| Crystal | Symmetry | Theory | Enthalpy of formation [eV per atom] |
|---|---|---|---|
| NaYS2 | R-3m | PET-OMAD-S (machine-learned potential) | -1.90 |